Crystal, Space group, System, Method, Remark, Density of states within about 0.4 eV of the Fermi level [states/eV per atom]
GeSiCSn, R3m, -, TPSS, -, 0.059
Si3Ge2Sn, P3m1, "neutral Si vacancy (next to 3 Si and 1 Sn), 24-atom cell", PBEsol, -, 0.275
HfTiSi2, Pmn2_1, "Al on the Si site (next to 3 Hf, 2 Si and 4 Ti), 1/16 substitution", PBEsol, -, 0.361
MoN, P6_3/mmc, "O on the N site, 1/16 substitution", PBE, -, 0.479
NbW2MoS8, Pmm2, "Br on the S site (next to 2 Mo and 1 W), 1/32 substitution", LDA, -, 0.202
NbWTe4, Cm, "P on the Te site (site 2 of 4), 1/24 substitution", PBE+D3(BJ), -, 0.485
NiCuAl2, P2/m, "Zn on the Al site (next to 6 Al, 2 Cu and 4 Ni), 1/16 substitution", PBE, -, 0.366
TiMoS4, P-6m2, -, GFN1-xTB (tight binding), doubtful: it relaxed to a cell whose proportions differ from the given one's by over 8%, 0.435